Simulation summary

When the elementary step H2* → 2 H* on the Al/Rh-terminated (110) surface of RhAl bearing 4.9 preadsorbed I per nm² (1.01 nm² cell) is calculated with r²SCAN+rVV10//rev-vdW-DF2 (remark: the same calculation in rev-vdW-DF2 missed its lab check on clean surfaces' barriers), the forward barrier E_a,fwd, referenced to the adsorbed reactant is 0.02 eV, the reverse barrier height, E_b,rev, from products at infinite separation on the surface is 0.68 eV, the transition-state energy referenced to the vapor-phase reactant is -0.25 eV and the transition-state energy relative to that on the clean surface, both referenced to the gas phase is 0.47 eV.

When the decomposition of Si3H8* to SiH3SiHSiH3* + H* over silicon-terminated Mo3Si(110) with preadsorbed iodine (5.9 atoms/nm²) (1.35 nm² cell) is calculated with r²SCAN+rVV10//rev-vdW-DF2 (remark: the same calculation in rev-vdW-DF2 missed its lab check on clean surfaces' barriers; it may split as it lands; the layer rearranges into a higher form than its reference, and a lower one may exist), the forward barrier E_a,fwd, referenced to the adsorbed reactant is 1.09 eV.

When the surface reaction CH3CH(CH3)OH_ads → CH3CH(CH2)OH_ads + H_ads on Ru(0001) with 5.9 × 10¹⁴ cm⁻² of preadsorbed CH3 (1.02 nm² cell) is calculated with rev-vdW-DF2 (remark: this method missed its lab check on clean surfaces' barriers), the forward barrier E_a,fwd, referenced to the adsorbed reactant is 0.88 eV and the transition-state energy relative to that on the clean surface, both referenced to the gas phase is 0.60 eV.

We ran r²SCAN+rVV10//rev-vdW-DF2 on the reaction Ti(N(CH3)2)3* → Ti(N(CH3)2)2* + N(CH3)2* on Si/Ti-terminated C54-TiSi2(131) (axes a < b < c) (remark: the same calculation in rev-vdW-DF2 missed its lab check) and found that its forward barrier E_a,fwd, referenced to the adsorbed reactant is 1.20 eV.

When the dissociation step AlH(CH3)2(ad) → AlH(CH3)(ad) + CH3(ad) on Al/Ir-terminated IrAl(110) precovered with 15.6 × 10¹⁴ Ir atoms/cm² (1.02 nm² cell) is calculated with rev-vdW-DF2 (remark: this method missed its lab check on clean surfaces' barriers; a bond is so stretched that an adsorbate may be little more than its pieces; a pose with a barely broken bond is lower; an adsorbed state may be short-lived; it may split as it lands; further bonds break past the saddle), the forward barrier E_a,fwd, referenced to the adsorbed reactant is 0.39 eV.

We ran optB88-vdW//rev-vdW-DF2 on MoO2Cl2* → MoOCl2* + O* on Mo(321) precovered with 5.4 Al/nm² (1.11 nm² cell) (remark: the same calculation in rev-vdW-DF2 missed its lab check on clean surfaces' barriers; it may split as it lands) and found that its forward barrier E_a,fwd, referenced to the adsorbed reactant is 0.40 eV.

We ran RPBE//rev-vdW-DF2 on the reaction Rh(CH2CHCHCH2)(Cp)* → Rh(CH2CHCHCH)(Cp)* + H* on Rh(111) precovered with 10.2 O per nm² (1.57 nm² cell) (remark: an adsorbate's ring lies on the surface, and has nearly left its metal; the reactant is unbound in this method, so this means little) and found that its forward barrier E_a,fwd, referenced to the adsorbed reactant is 0.23 eV.

We ran RPBE//rev-vdW-DF2 on the surface reaction CHCHCCHO_ads → CHCHCCH_ads + O_ads on single-crystal Ir(100) (remark: the barrier may be too low, as DFT didn't follow the whole path) and found that its forward barrier E_a,fwd, referenced to the adsorbed reactant is 1.09 eV.

We ran RPBE//rev-vdW-DF2 on the CH3C(CH2)CH2* → CH3C(CH)CH2* + H* step on the (001) face of Al/Cu-terminated η2-CuAl, indexed with b < c < a and found that its forward barrier E_a,fwd, referenced to the adsorbed reactant is 1.36 eV.

When the reaction ScCp2Cl* → Sc(cyclo[CCHCHCHCH])CpCl* + H* on Al/Sc-terminated Al3Sc(111) precovered with 3.4 CH3CH(CH2)CH3 per nm² (2.03 nm² cell) is calculated with RPBE//rev-vdW-DF2 (remark: the reactant is unbound in this method, so this means little), the forward barrier E_a,fwd, referenced to the adsorbed reactant is 2.58 eV.

When SiH2I2(ads) → SiHI2(ads) + H(ads) on iPr-dad-precovered (0.6 nm⁻²) Co/Si-terminated CoSi(100) (1.56 nm² cell, iPr-dad: 1,4-diisopropyl-1,4-diazabutadiene) is calculated with optB88-vdW//rev-vdW-DF2 (remark: the same calculation in rev-vdW-DF2 missed its lab check on clean surfaces' barriers; an adsorbed state may be short-lived; it may split as it lands), the forward barrier E_a,fwd, referenced to the adsorbed reactant is 0.27 eV.

When the reaction SiFCH3* → CH3* + SiF* on Pt(111) is calculated with optB88-vdW//rev-vdW-DF2 (remark: the same calculation in rev-vdW-DF2 missed its lab check), the forward barrier E_a,fwd, referenced to the adsorbed reactant is 0.65 eV.

We ran RPBE//rev-vdW-DF2 on the decomposition of MoF5* to MoF4* + F* over silicon-terminated tetragonal MoSi2(112) with preadsorbed iodine (5.6 atoms/nm²) (1.24 nm² cell) (remark: the surface itself rearranges; the layer rearranges into a higher form than its reference, and a lower one may exist; the search may have missed a lower arrangement of the layer; further bonds break past the saddle; the reactant is unbound in this method, so this means little) and found that its forward barrier E_a,fwd, referenced to the adsorbed reactant is 1.50 eV.

When the decomposition of SiH4* to SiH3* + H* over silicon-terminated TaSi2(10-12) with preadsorbed bromine (7.9 atoms/nm²) (1.53 nm² cell) is calculated with RPBE//rev-vdW-DF2 (remark: the surface itself rearranges; it may split as it lands; the layer has a lower arrangement that the search missed; the layer rearranges into a higher form than its reference, and a lower one may exist; may include a further rebuilding of the surface; getting through the layer probably has a higher barrier; the reactant is unbound in this method, so this means little), the forward barrier E_a,fwd, referenced to the adsorbed reactant is 1.74 eV.

We ran rev-vdW-DF2 on CH3CH2CH2CH* → CH3CH2CH2C* + H* on Co/Si-terminated CoSi2(110) (remark: this method missed its lab check) and found that its forward barrier E_a,fwd, referenced to the adsorbed reactant is 1.38 eV.

We ran optB88-vdW//rev-vdW-DF2 on Al–ligand bond scission on Al-terminated Ni2Al3(10-11) (Al(CH3CH(CH2)CH3)(CH2CHCH2)* → Al(CH2CHCH2)* + CH3CH(CH2)CH3*) (remark: the same calculation in rev-vdW-DF2 missed its lab check) and found that its forward barrier E_a,fwd, referenced to the adsorbed reactant is 0.66 eV.

We ran RPBE//rev-vdW-DF2 on the dissociation of SiHI3* into SiI3* and H* on the Si-terminated HfSi(210) surface (lattice parameters b < c < a) (remark: an adsorbate has partly split; it probably has a faster way to split; only an estimate, as no saddle converged; further bonds break past the saddle) and found that its forward barrier E_a,fwd, referenced to the adsorbed reactant is 0.85 eV.

When the reaction Al(N(CH3)2)3* → Al(N(CH3)2)2* + N(CH3)2* on Al-terminated RuAl(100) precovered with 1.9 chd per nm² (1.61 nm² cell, chd: 1,3-cyclohexadiene) is calculated with RPBE//rev-vdW-DF2 (remark: the layer rearranges into a higher form than its reference, and a lower one may exist; the reactant is unbound in this method, so this means little), the forward barrier E_a,fwd, referenced to the adsorbed reactant is 0.65 eV.

We ran RPBE//rev-vdW-DF2 on CH3OH* → CH3O* + H* on Hf/N-terminated HfN(100) and found that its forward barrier E_a,fwd, referenced to the adsorbed reactant is 0.38 eV and its transition-state energy referenced to the vapor-phase reactant is 0.08 eV.

We ran rev-vdW-DF2 on surface decomposition of SiF2N(CH3)2* to SiFN(CH3)2* + F* on the Si termination of Mo5Si3(110) (remark: this method missed its lab check) and found that its forward barrier E_a,fwd, referenced to the adsorbed reactant is 0.86 eV.

We ran rev-vdW-DF2 on the AlF dissociation step on Al-terminated NiAl(100) (AlF(a) → Al(a) + F(a)) (remark: this method missed its lab check) and found that its forward barrier E_a,fwd, referenced to the adsorbed reactant is 0.57 eV and its transition-state energy referenced to the vapor-phase reactant is -1.87 eV.

We ran RPBE//rev-vdW-DF2 on the elementary step CH3OH* → CH3* + OH* on Ti5Si3(0001) with mixed Si/Ti termination (remark: the program warned about an electronic state) and found that its forward barrier E_a,fwd, referenced to the adsorbed reactant is 1.00 eV and its transition-state energy referenced to the vapor-phase reactant is 0.48 eV.

When the reaction Al(N(CH3)2)Cl* → Al(N(CH3)2)* + Cl* on Al-terminated D023-ZrAl3(110) is calculated with RPBE//rev-vdW-DF2, the forward barrier E_a,fwd, referenced to the adsorbed reactant is 0.59 eV.

We ran r²SCAN+rVV10//rev-vdW-DF2 on the reaction Ni(EtCp)* → Ni* + (EtCp)* on Ni/Si-terminated NiSi(010) (axes b < a < c) (remark: the same calculation in rev-vdW-DF2 missed its lab check) and found that its forward barrier E_a,fwd, referenced to the adsorbed reactant is 0.97 eV.